* Au$_3$Cu (Pm-3m, No. 221), Au-site Bi, 1 in 24: SG4 (remark: doubtful) DOS near E$_F$ (about ±0.4 eV) 0.317 states/eV per atom
* ordered PdIn$_{0.5}$Ga$_{0.5}$ (P6$_3$/mmc, No. 194): r²SCAN+SOC theoretical bandgap energy 0.00 eV
* YNiP$_2$ (I-4m2, No. 119), (100) surface, 7.5 Å film: DFT (PBEsol) E$_{surf}$ 1.79 J/m^2
* Sc$_4$GeO$_8$ (C2/m, No. 12): DFT (PBEsol) CBM effective mass 0.82 m_0
* Bi$_2$Sb$_4$SeTe$_8$ (Cm, No. 8): r²SCAN+D3(BJ) volume per atom 32.9 A^3/atom
* Pb$_4$CdSTe$_4$ (C2/m, No. 12), neutral Te antisite on the Pb site (next to 3 S and 3 Te), 30-atom cell, from the pure elements: DFT (r2SCAN) E$_{form}$ 1.96 eV
* Ti3Pt (Pm-3n), Mg substituting for Pt, 1 in 8: DFT (r2SCAN) a 5.049 Å, average distance from the dopant site to its 12 nearest neighbors 2.909 Å, relative change in volume per atom 1.595 %
* ordered GaP$_{0.5}$Sb$_{0.5}$ (Cm, No. 8), (010) surface, 8.2 Å film: hybrid DFT (HSE06) theoretical bandgap energy 1.49 eV
* Al8Cu2MoW (#149), point defect Ga_Al (next to 6 Al, 3 Cu and 3 W), 1 in 24: vdW-DF3-opt1 DOS near E$_F$ (about ±0.4 eV) 0.573 states/eV per atom
* Au$_6$Zn$_8$Sn (R-3, No. 148), neutral N at an interstitial site, 30-atom cell, from the pure elements: DFT-LDA (remark: doubtful: it includes the strain energy of another functional's geometry) E$_{form}$ 0.22 eV
* Nb$_3$VIr$_4$ (I4/mmm, No. 139): DFT (r2SCAN) volume per atom 15.4 A^3/atom
* Cu$_2$GaAlSe$_4$ (I-42m, No. 121), Al-site Cd, 1 in 5: DFT (PBEsol) substitution energy 0.98 eV